Task: estimate the r²SCAN result for In2VO5 (Cmcm).
Answer: heat of formation -2.04 eV atom⁻¹

Q: What does r²SCAN give for hexagonal ZnYMg (P$\bar{6}$2m)?
A: The heat of formation is -0.33 eV atom⁻¹.

Task: estimate the GGA-PBEsol result for orthorhombic ZnCu$_{2}$Sr$_{2}$ (Immm).
Answer: heat of formation -0.08 eV atom⁻¹

Q: What does r2SCAN+D3(BJ) give for monoclinic Ga$_{5}$InTeSe$_{3}$S$_{2}$ (Cm)?
A: The heat of formation is -0.65 eV atom⁻¹.

Q: What does r²SCAN give for RuCu8Al3 (P3m1)?
A: The heat of formation is -0.18 eV atom⁻¹.

Q: What does SevenNet-l3i5 (machine-learned potential) give for tetragonal AgCo$_{5}$Ti$_{4}$ (P4/mmm)?
A: The heat of formation is -0.33 eV atom⁻¹.

Task: estimate the TM result for hexagonal Ti$_{6}$BSb$_{2}$ (P$\bar{6}$2m) (remark: doubtful: it includes the strain energy of another functional's geometry).
Answer: heat of formation -0.63 eV atom⁻¹

Task: estimate the DFT-LDA result for rhombohedral ScSiSe$_{3}$ (R$\bar{3}$) (remark: doubtful: it includes the strain energy of another functional's geometry).
Answer: heat of formation -1.07 eV atom⁻¹

Q: What does HSE give for orthorhombic HgMgSe$_{2}$ (Pna2$_{1}$)?
A: The heat of formation is -0.86 eV atom⁻¹.

Q: What does r2SCAN+D4 give for a freestanding sheet of trigonal GaTeSiAs (P3m1) (1-layer-thick film) (remark: doubtful: it includes the strain energy of another functional's geometry)?
A: The heat of formation is -0.13 eV atom⁻¹.

Q: What does r²SCAN give for monoclinic SnGe$_{2}$Si$_{2}$ (C2/m)?
A: The heat of formation is 0.08 eV atom⁻¹.

Task: estimate the r²SCAN result for TiCoAl2 (R-3m).
Answer: heat of formation -0.16 eV atom⁻¹

Task: estimate the GGA-PBEsol result for orthorhombic PbCl$_{2}$.
Answer: heat of formation -1.18 eV atom⁻¹
Experiment gives it a formation enthalpy of -359.4 kJ/mol (298 K).

Q: What does r²SCAN give for tetragonal AlGaAg$_{2}$O$_{4}$ (I$\bar{4}$)?
A: The heat of formation is -1.74 eV atom⁻¹.

Task: estimate the DFT-LDA result for tetragonal Ag$_{6}$SiSO$_{8}$ (I4$_{1}$/amd) (remark: doubtful: it includes the strain energy of another functional's geometry).
Answer: heat of formation -1.18 eV atom⁻¹

Task: estimate the HSE result for monoclinic SnCu$_{4}$SiTe$_{6}$ (Cm) (remark: doubtful: it includes the strain energy of another functional's geometry).
Answer: heat of formation -0.22 eV atom⁻¹

Task: estimate the GGA-PBEsol result for tetragonal AgLi$_{2}$PSe$_{4}$ (I$\bar{4}$2m).
Answer: heat of formation -0.52 eV atom⁻¹

Task: estimate the GGA-PBEsol result for hexagonal AlNbTiN (P$\bar{6}$m2).
Answer: heat of formation -1.08 eV atom⁻¹

Task: estimate the r²SCAN result for tetragonal Ru$_{3}$WSiGe (I4/mmm).
Answer: heat of formation -0.28 eV atom⁻¹

Q: What does HSE give for monoclinic Ni$_{3}$W$_{4}$ (Cm) (remark: doubtful: it includes the strain energy of another functional's geometry)?
A: The heat of formation is 0.37 eV atom⁻¹.

Task: estimate the PET-OMAD-S+D3(BJ) (machine-learned potential) result for a sheet of Ga3TeSeS (Cm) (1 layer).
Answer: heat of formation -0.38 eV atom⁻¹

Q: What does r2SCAN+rVV10 give for tetragonal CuYSb$_{2}$ (P4/nmm) (remark: doubtful: it includes the strain energy of another functional's geometry)?
A: The heat of formation is -0.72 eV atom⁻¹.

Task: estimate the vdW-DF-cx result for monoclinic Al$_{7}$Ga$_{5}$ (C2/m) (remark: doubtful: it includes the strain energy of another functional's geometry).
Answer: heat of formation 0.03 eV atom⁻¹

Q: What does HSE give for Ti5Ni3 (Im-3m)?
A: The heat of formation is -0.11 eV atom⁻¹.